DFT results

Within HSE06+BSE, Sn2H2Cl4 (P21/c) is found to have a binding energy E$_{bind}$ of the lowest momentum-direct exciton of 0.976 eV, an energy of the lowest optically active exciton of 3.434 eV and a refractive index at 589 nm including excitonic effects of 2.118.